Task: estimate the RPBE//r²SCAN+rVV10 result for a neutral Al atom on Ga's site in clean mixed-dimer GaP(001)-(2×4) surface (slab model with a 2.36 nm² lateral cell) (remark: r2SCAN+rVV10 missed its lab check).
Answer: E$_{seg}$(6→surface), negative = favourable 0.59 eV, segregation energy from the sixth atomic layer to the second atomic layer (a fourfold site next to one cation) (negative if favourable) 0.13 eV, segregation energy from the sixth atomic layer to the second atomic layer (a fourfold site next to two cations) (negative if favourable) 0.43 eV, segregation energy from the sixth atomic layer to the second atomic layer (a threefold site next to one cation) (negative if favourable) 0.49 eV and layer-6-to-layer-4 segregation energy, negative values favour segregation -0.02 eV